Mo3Ni3C (Fd-3m), (111) surface; DFT (r2SCAN); adsorption energy of H by r2SCAN -0.83 eV
α-ThSi2-type LaGe₂, (105) face; DFT (r2SCAN); adsorption energy of H by r2SCAN 0.044 eV; adsorption energy of CO by r2SCAN -0.62 eV; adsorption energy of H less that of CO by r2SCAN 0.66 eV
hexagonal ZrO (P-62m), (10-11) face; DFT (r2SCAN); adsorption energy of H by r2SCAN -0.90 eV
Al₂Fe₃Ge (P-3m1), (10-12) face, slab: large; DFT (r2SCAN); adsorption energy of H by r2SCAN -0.606 eV
ZrIrSi (Pnma), (210) surface; DFT (r2SCAN); adsorption energy of H by r2SCAN -0.715 eV
ZrGe₂ (Cmcm), (010) face, slab: large; DFT (r2SCAN); adsorption energy of H by r2SCAN -0.11 eV
hexagonal SnFe₃, (0001) face; DFT (r2SCAN); adsorption energy of H by r2SCAN -0.834 eV
MnFe14Ga (Cmmm), (001) surface; DFT (r2SCAN); adsorption energy of H by r2SCAN -0.77 eV; adsorption energy of CH3 by r2SCAN 0.14 eV; adsorption energy of H less that of CH3 by r2SCAN -0.91 eV
Pd5InSe2 (I4/mmm), (001) surface; DFT (r2SCAN); adsorption energy of H by r2SCAN 0.39 eV; adsorption energy of OOH by r2SCAN 4.948 eV; adsorption energy of H less that of OOH by r2SCAN -4.56 eV
Zr₂YN₃ (I4/mmm); DFT (r2SCAN); adsorption energy of H by r2SCAN -0.37 eV
Co2GeO4 (Fd-3m), (100) surface; DFT (r2SCAN); adsorption energy of H by r2SCAN -0.61 eV
Zr5CN4 (R-3m), (10-110) surface; DFT (r2SCAN); adsorption energy of H by r2SCAN -0.32 eV; adsorption energy of S by r2SCAN -1.82 eV; adsorption energy of H less that of S by r2SCAN 1.51 eV
ZnPt₂Ba₃ (Pnma), (101) face; DFT (r2SCAN); adsorption energy of H by r2SCAN -0.46 eV; adsorption energy of CO by r2SCAN -1.739 eV; adsorption energy of H less that of CO by r2SCAN 1.27 eV
Tl₂Pd₃Se₂ (R-3m), (0001) face; DFT (r2SCAN); adsorption energy of H by r2SCAN 0.02 eV; adsorption energy of S by r2SCAN -0.056 eV; adsorption energy of H less that of S by r2SCAN 0.07 eV
Pd₁₃S₂ (P-1), (001) face; DFT (r2SCAN); adsorption energy of H by r2SCAN -0.55 eV; adsorption energy of CO by r2SCAN -1.943 eV; adsorption energy of H less that of CO by r2SCAN 1.40 eV
GaNbGe (Fdd2), slab: large; DFT (r2SCAN); adsorption energy of H by r2SCAN -0.49 eV; adsorption energy of N by r2SCAN -1.24 eV; adsorption energy of H less that of N by r2SCAN 0.75 eV